Calculated properties

compound	space group	case	theory	remark	quadrupole coupling eQVzz/h of ¹⁴N [MHz]	net spin on the atom (in its Voronoi cell) [electrons]
wurtzite AlN	P63mc	Sc on Al's site next to interstitial N, charge +1, spin 1, about Cs symmetry, nucleus: N with 4 Al at 1.84 to 1.91 Å, 2.72 Å from the atom with the most spin, mean of 2 alike	r²SCAN on HSE06 geometries	-	-0.55	0.032
wurtzite GaN	-	Mn atom occupying a Ga lattice site next to interstitial F, charge +1, spin 1, about Cs symmetry, nucleus: N with 1 Mn at 1.90 Å and 3 Ga at 1.97 to 2.10 Å, 1.9 Å from the atom with the most spin, mean of 2 alike	r²SCAN on HSE06 geometries	may be spin-contaminated	2.07	-0.101